Crystal & Symmetry & System & Functional & Result \\
\hline
TiNbCu$_{2}$ & P2/m & - & r2SCAN & near-Fermi-level density of states (DOS, window half-width ≈ 0.2 eV) 0.763 states/eV per atom \\
Ga$_{2}$NP & P3m1 & neutral P vacancy defect (Vac$_\text{P}$) (site 1 of 3), 36-atom cell, chemical potentials of the pure elements & PET-OMat-S (machine-learned potential) & defect formation enthalpy ΔH$_{f}$ 1.35 eV \\